{"formula": "(101) surface of α-cristobalite SiO₂ with a single-silanol density of 4.9 nm⁻²", "case": "etch step (*O)3ZrF + H2O(g) → (*O)2ZrF(OH)···*OH (H2O adding across the Zr-O back bond; Zr in place of the reacting Si atom), 1.63 nm² cell", "xc": "r2SCAN+rVV10", "Zr-O distance at the transition state (a bond that the reaction forms) [Å]": 2.12, "O-H distance at the transition state (a bond that the reaction forms) [Å]": 1.15, "scissile O–H bond length in the transition structure [Å]": 1.28, "transition-state imaginary frequency ν‡ (lower limit) [cm^-1]": 700}
{"formula": "amorphous HfO₂ with 6.7 OH/nm²", "case": "reaction O-[C3H9Si]* + HfCp2Cl2 → O-Hf(C5H5)2Cl* + [C3H9Si]Cl (HfCp2Cl2 = dichlorobis(cyclopentadienyl)hafnium) at a full inhibitor layer of (dimethylamino)trimethylsilane (bound by SiMe3(NMe2) + H* → SiC3H9* + C2H7N; 2.5 per nm²), less one molecule per cell,, 1.19 nm² cell, gas at 10 Pa", "xc": "transition-state theory on r2SCAN+rVV10", "remark": "not checked against measurements; one patch of a glass that a learned potential made; with estimated vibrations", "log10 of the net rate per site in s⁻¹ at 150 °C, ignoring competing reactions": -22.6, "log10 of the net rate per site in s⁻¹ at 250 °C, ignoring competing reactions": -18.4, "log10 of the net rate per site in s⁻¹ at 350 °C, ignoring competing reactions": -15.5}
{"formula": "a-SiOₓ (x = 1.5, Si₄₄O₆₆ model)", "case": "reaction Si-Si + NH3 → Si-NH2 + H-Si of one molecule with one Si-Si bond, at one 2.36 Å bond picked for a low product, with the attacked Si bonded to 2 O and 2 Si, and the leaving Si to 2 O and 2 Si at angles of 97°, 115° and 117° to the bond", "xc": "r2SCAN+rVV10", "remark": "this method missed its lab check on reaction energies; the glass is a bond-switching model", "free energy change of the reaction at 25 °C with every gaseous species at 1 bar [eV]": -1.19, "free energy change of the reaction at 400 °C with every gaseous species at 1 bar [eV]": -0.60, "free energy change of the reaction at 900 °C with every gaseous species at 1 bar [eV]": 0.13}
{"formula": "(0001)-oriented ruthenium with 4.0 × 10¹⁴ hydrogen atoms/cm² added to its bare surface", "case": "recoil ejection of H from the surface, kick along the outward normal to the H atom, which has 3 H-Ru bonds to the surface and is outermost, 0.76 nm² cell at 0 K, one trajectory after a recoil of 3.101 eV", "xc": "r2SCAN molecular dynamics", "magnetization integrated over the atomic spheres of the H at 2.28 fs [Bohr magnetons]": 0.00, "magnetization integrated over the atomic spheres of the H at 4.98 fs [Bohr magnetons]": 0.00, "magnetization integrated over the atomic spheres of the H at 8.82 fs [Bohr magnetons]": 0.26, "magnetization integrated over the atomic spheres of the H at 13.66 fs [Bohr magnetons]": 0.33}
{"formula": "one tungsten atom incorporated on the aluminum sublattice of NiAl at 4.2 Å below the Al/Ni-terminated (110) face", "xc": "BEEF-vdW on rescaled rev-vdW-DF2 geometries", "remark": "the same calculation in rev-vdW-DF2 missed its lab check on pure metals", "substitutional energy of W at the Al site (μ_W and μ_Al from the pure solids) [eV]": 2.44}
{"formula": "surface reaction CCHCHCHCHC_ads → CCHCHCCHC_ads + H_ads on single-crystal Rh(111)", "xc": "rev-vdW-DF2", "remark": "this method missed its lab check", "energy barrier for the surface reaction from the adsorbed initial state [eV]": 0.88}
{"formula": "hydroxylated monoclinic ZrO2(-111), with 4.5 bridging OH per nm², carrying the product of Mo(CO)6 → Mo(CO)5* + CO", "case": "reaction Mo(CO)5* + H2 → Mo(CO)4(H2)* + CO, 1.33 nm² cell", "xc": "ωB97M-V//r2SCAN+rVV10", "remark": "not checked against measurements", "energy change of reaction from isolated reactants to adsorbed products [eV]": 0.67, "reaction energy from the separated reactants to the separated products [eV]": 0.82, "product desorption energy [eV]": 0.16}
{"formula": "amorphous InGaZnO_x (In/Ga/Zn molar ratio 2/1/1)", "case": "O atom (bonded to 2 Ga and 2 Zn; 2.71 Å from the defect) at an O vacancy holding one H (charge -1; as H on metal; the missing O was bonded to 1 In and 2 Ga; nearest metals Ga at 1.9 Å, In at 2.0 Å, Ga at 2.7 Å, Zn at 3.1 Å and Zn at 3.3 Å)", "xc": "LAK on r2SCAN geometries", "remark": "such values missed their lab check; a learned potential made the glass; it may ionize in a larger cell; metals trap two of the electrons, and in HSE06 such forms are almost never as stable as charge +1", "¹⁷O NMR quadrupolar coupling parameter C_Q [MHz]": -3.47}
{"formula": "amorphous InGaZnO4", "case": "O atom (bonded to 1 Ga and 3 Zn; 3.89 Å from the defect) at interstitial H (charge -1; as a hydroxyl; nearest metals Zn at 2.4 Å, Zn at 2.4 Å, Zn at 2.5 Å, In at 2.7 Å and Ga at 2.8 Å)", "xc": "LAK on r2SCAN geometries", "remark": "such values missed their lab check; a learned potential made the glass; metals trap two of the electrons, and in HSE06 such forms are almost never as stable as charge +1; includes a lasting rearrangement of the glass", "¹⁷O NMR quadrupolar coupling parameter C_Q [MHz]": -2.93}
{"formula": "amorphous In-Ga-Zn oxide (In:Ga:Zn = 1:3:6)", "case": "O atom (bonded to 1 Ga and 2 Zn; to 1 Ga and 3 Zn without the defect; 3.75 Å from the defect) at an O vacancy holding two H (charge 0; as two H on metals; the missing O was bonded to 1 Ga and 3 Zn; nearest metals Zn at 2.0 Å, Zn at 2.1 Å, Ga at 2.6 Å, Zn at 2.8 Å and Zn at 3.3 Å)", "xc": "HSE06 on r2SCAN geometries", "remark": "such values missed their lab check; a learned potential made the glass", "¹⁷O NMR quadrupolar coupling parameter C_Q [MHz]": 5.14}
{"formula": "neutral P atom interacting with a neutral Ge atom in vacuum", "case": "lowest electronic state found, spin-unrestricted", "xc": "scalar-relativistic r2SCAN", "net number of unpaired electrons at 1.8 Å": 1, "net number of unpaired electrons at 2 Å": 1}
{"formula": "dysprosium-doped GaN, rocksalt phase, doping level 25% of cation sites", "case": "stress-free, one quasi-random Ga36Dy12N48 cell", "xc": "r2SCAN+rVV10", "mean net Bader charge of Ga [e]": 1.63, "mean net Bader charge of Dy [e]": 1.95, "mean net Bader charge of N [e]": -1.71}